First-principles data

Within optPBE-vdW, a 2D form of Hf2TiTe6 (C2/m) (1 layer thick) is found to have a computed energy gap of 0.0 eV. Within HSE06, a (100)-oriented surface of BaIn2Te4 (I422) (16.9 Å thick) is found to have an electron affinity (EA) of 4.0 eV.